Formula & Space group & Case & Functional & Remark & Result \\
\hline
Cr$_3$FeAl$_4$ & P4/mmm & - & PBEsol & not the ground state & lowest optical phonon at the zone centre (negative if imaginary) 133.8 cm⁻¹ \\
GeSe$_2$ & R$\bar{3}$m & on the lattice of HfSe2 & rVV10 & - & mean distance to the nearest neighbour 2.670 Å; mean distance from the Ge site to its 6 nearest neighbours 2.670 Å \\
BAl$_4$PSb$_4$ & R3m & - & PBEsol & - & formation energy 0.02 eV/atom \\
ordered Pb$_2$CdSe$_{2.5}$Te$_{0.5}$ & P$\bar{3}$m1 & +0.75% biaxial strain in the (0001) plane & PET-MAD-S 1.6 (machine-learned potential) & - & energy relative to the unstrained cell 0.664 meV/atom; mean in-plane stress, positive in tension 0.511 GPa \\
CuAu-ordered InGaP2 & P-4m2 & - & LDA & doubtful: it includes the strain energy of another functional's geometry & energy of mixing from InP and GaP in the F-43m structure 25.28 meV/atom \\
MoNiGa & P$\bar{6}$2m & on the lattice of TaNiGa & HSE06 & - & calculated band gap 0.00 eV \\
PdPtS$_2$ & I4$_1$22 & - & HSE03 & - & calculated band gap 0.97 eV \\
GaAl3N4 & P3m1 & at 5 GPa & LDA & - & volume 10.2 Å³/atom \\
Nb$_5$Si & Cmmm & - & vdW-DF3-opt1 & - & volume 16.9 Å³/atom \\
ordered Nb$_4$Mo$_{0.5}$W$_{0.5}$ & P$\bar{1}$ & - & PBEsol & - & longitudinal speed of sound in a polycrystal 5.114 km/s; transverse speed of sound in a polycrystal 2.106 km/s; elastic Debye temperature 275.8 K \\
Nb$_5$Cr & P4/mmm & - & PET-OMat-S (machine-learned potential) & - & volume 17.2 Å³/atom \\
Pt2AgGa2 & P-3m1 & - & r2SCAN & - & lowest optical phonon at the zone centre (negative if imaginary) 69.47 cm⁻¹ \\